DFT results

When the reaction O-AlMe(OiPr)* + H2O → O-AlMe(OH)* + iPrOH (co-reactant's ligand exchange; following O-H* + AlMe2(OiPr) → O-AlMe(OiPr)* + CH4; the grafted Al is bonded to one O and one OH of the surface) on α-cristobalite SiO₂(101) with a single-silanol surface concentration of 4.9 × 10¹⁴ cm⁻² (periodic cell with a 1.63 nm² cross section) is calculated with HSE06-D3(BJ)//r²SCAN+rVV10, the energy of the slab's lowest unoccupied state relative to the vacuum level after reaction and removal of any gas-phase product is -1.64 eV.